Computed values

Task: estimate the HSE06 hybrid DFT result for Cs4ZnAsP (space group R3m).
Answer: computed bandgap energy 1.3 eV

Q: What does DFT (PBEsol) give for PdPtIn2 (space group Fm-3m)?
A: The formation energy per atom is -0.5 eV/atom.

Q: What does mBEEF give for Ti5MoAu2 (space group P-4m2)?
A: The electronic DOS in a window of about ±0.2 eV centered on the Fermi energy is 0.734 states/eV per atom.

Task: estimate the MGGAC result for KNaCa2I2Br4 (space group Amm2).
Answer: computed bandgap energy 4.8 eV

Q: What does r2SCAN meta-GGA give for Pt3Cu (space group P4/mmm) (on the lattice of Au3Cu)?
A: The intrinsic resistivity at 300 K is 30 μΩ cm.

Q: What does r2SCANh give for Cs4Si2As3P (space group Cm)?
A: The computed bandgap energy is 2.0 eV.

Q: What does DFT-LDA give for HgZn5Se2Te4 (space group P3m1)?
A: The volume is 27 Å^3/atom.

Q: What does DFT (PBEsol) give for TaNbC (space group Fmmm)?
A: The Debye temperature derived from elastic moduli is 476.1 K.

Task: estimate the r2SCAN+D3(BJ) result for HfV3S3Se5 (space group Pm).
Answer: formation energy per atom -1.1 eV/atom

Q: What does r2SCAN meta-GGA give for TiRhCu (space group C2/c)?
A: The volume is 14 Å^3/atom.

Q: What does DFT (PBEsol) give for ZrPdAg (space group I4mm)?
A: The electronic DOS in a window of about ±0.2 eV centered on the Fermi energy is 0.475 states/eV per atom, the average electron speed at the Fermi level is 4.466 10⁵ m/s, the Hill shear modulus is 50.27 GPa, the E_Hill is 135.7 GPa, the stiffness matrix element C11 is 182.0 GPa and the stiffness matrix element C12 is 155.3 GPa.

Task: estimate the SevenNet-l3i5 (machine-learned potential) result for BaMgOS (space group P6_3mc).
Answer: incompressibility 49 GPa